beta-Si3N4 [P6_3/m], carbon–vacancy defect pair (C_Si–V_N), charge 0, Cs symmetry, atom: the defect's C, with 3 N as neighbours by r2SCAN meta-GGA -> largest principal self-force constant with all other atoms frozen 36.1 eV/Å², on-site force constant along the intermediate principal axis (all other atoms fixed) 35.8 eV/Å², minimum principal value of the onsite force-constant tensor Φii (all other atoms clamped) 9.73 eV/Å²
alpha-quartz SiO2, carbon–sulfur defect pair (C_Si–S_O), charge +1, C1 symmetry, atom: the defect's C, with 3 O as neighbours by r2SCAN meta-GGA -> largest principal self-force constant with all other atoms frozen 73.1 eV/Å², on-site force constant along the intermediate principal axis (all other atoms fixed) 70.7 eV/Å², minimum principal value of the onsite force-constant tensor Φii (all other atoms clamped) 13.9 eV/Å²